Within rev-vdW-DF2, a 2D sheet of ordered GeS₀.₅Se₀.₅ [P2₁/m] (N = 3 layers) is found to have a hole conductivity effective mass (directional harmonic mean) of 0.703 m0. Within DFT (LDA), ordered MgHf₀.₅Zr₀.₅O₃ [R3] (remark: doubtful) is found to have a hole conductivity effective mass (directional harmonic mean) of 2.371 m0. SnPb₃I₈ [P2/m] was studied in DFT (LDA), where its hole conductivity effective mass (directional harmonic mean) equals 0.967 m0. TiSi3C4 [P-43m] was studied in DFT-PBEsol, where its hole conductivity effective mass (directional harmonic mean) equals 1.044 m0, its Hill shear modulus equals 109.1 GPa, its isotropic Young's modulus in the Voigt–Reuss–Hill (VRH) scheme equals 277.8 GPa, its maximum zone-centre vibrational frequency of the computational cell equals 808.9 1/cm, its energy of mixing ΔE_mix (reference states: SiC and TiC, both in space group F4̄3m) equals 122.0 meV/atom and its Hill-averaged Poisson ratio equals 0.273. ordered Ba₂Hf₀.₅Zr₀.₅PbO₆ [I4/mmm] was studied in DFT-r2SCAN (remark: doubtful), where its hole conductivity effective mass (directional harmonic mean) equals 0.672 m0. ordered Hf₀.₅Zr₀.₅GeO₄ [I4̄] was studied in DFT-r2SCAN (remark: doubtful), where its hole conductivity effective mass (directional harmonic mean) equals 1.441 m0. HfGeSi4N8 [I-4] was studied in DFT-PBEsol (remark: doubtful), where its hole conductivity effective mass (directional harmonic mean) equals 2.101 m0. AlGa₂PAs₂ [Imm2] was studied in DFT-PBEsol, where its hole conductivity effective mass (directional harmonic mean) equals 0.173 m0, its Hill shear modulus equals 44.47 GPa and its isotropic Young's modulus in the Voigt–Reuss–Hill (VRH) scheme equals 111.5 GPa. ordered Mg₀.₅Hg₀.₂₅Zn₀.₂₅Te [C2] was studied in PBEsol+D3(BJ), where its hole conductivity effective mass (directional harmonic mean) equals 0.280 m0. Within DFT-PBE, Nb₂AgLiO₆ [R3] (remark: doubtful) is found to have a hole conductivity effective mass (directional harmonic mean) of 2.630 m0. Within r2SCAN+D3(BJ), PAsO₄ [Pnma] (remark: doubtful) is found to have a hole conductivity effective mass (directional harmonic mean) of 3.444 m0. ordered ZnSn₀.₅Ge₀.₅O₃ [R3] was studied in PBE+D3(BJ), where its hole conductivity effective mass (directional harmonic mean) equals 2.286 m0. Within DFT-r2SCAN, TiHfZrSr₃O₉ [Amm2] is found to have a hole conductivity effective mass (directional harmonic mean) of 1.426 m0. A sheet of HfZrSe4 [C2/m] (2 layers) was studied in GLLB-SC, where its hole conductivity effective mass (directional harmonic mean) equals 0.217 m0. Within DFT-r2SCAN, ordered BiSbS₀.₅Te₂.₅ [Cm] (remark: doubtful: the gap is so narrow that the bands may be inverted) is found to have a hole conductivity effective mass (directional harmonic mean) of 0.069 m0. Within DFT-r2SCAN, LaSbO4 [Pbcn] is found to have a hole conductivity effective mass (directional harmonic mean) of 1.373 m0. Al₃PN₂ [Cmc2₁] was studied in DFT-PBE (remark: doubtful), where its hole conductivity effective mass (directional harmonic mean) equals 1.676 m0. Within DFT-PBE, AgCu₃O₂ [R3̄m] is found to have a hole conductivity effective mass (directional harmonic mean) of 0.578 m0, a Hill shear modulus of 9.80 GPa, an isotropic Young's modulus in the Voigt–Reuss–Hill (VRH) scheme of 28.00 GPa, a maximum zone-centre vibrational frequency of the computational cell of 603.6 1/cm, a Hill-averaged Poisson ratio of 0.429 and a longitudinal wave velocity of the polycrystalline aggregate of 3.570 km/s. A 2D sheet of ordered W₀.₅Mo₀.₅O₃ [Pm] (number of layers: 1) was studied in rev-vdW-DF2, where its hole conductivity effective mass (directional harmonic mean) equals 1.201 m0. InScYN₃ [Imm2] was studied in DFT-r2SCAN (remark: doubtful), where its hole conductivity effective mass (directional harmonic mean) equals 0.626 m0. Ca2AsCl [P3m1] was studied in DFT (LDA) (remark: doubtful), where its hole conductivity effective mass (directional harmonic mean) equals 0.993 m0. Within PBE+D3(BJ), arsenous iodide (AsI₃) [R3̄] is found to have a hole conductivity effective mass (directional harmonic mean) of 0.941 m0 and a maximum zone-centre vibrational frequency of the computational cell of 198.5 1/cm. Within DFT (LDA), a 2D sheet of alpha-germanium(II) selenide [Pnma] (N = 3 layers) (remark: doubtful) is found to have a hole conductivity effective mass (directional harmonic mean) of 0.156 m0. Within rev-vdW-DF2, ordered BiSeI₀.₂₅Br₀.₇₅ [Pm] is found to have a hole conductivity effective mass (directional harmonic mean) of 0.757 m0.